Computed values

With OFR2, we obtain for Ba₂ScO₄ (No. 139) (remark: doubtful: it includes the strain energy of another functional's geometry) a formation enthalpy of -2.89 eV atom⁻¹.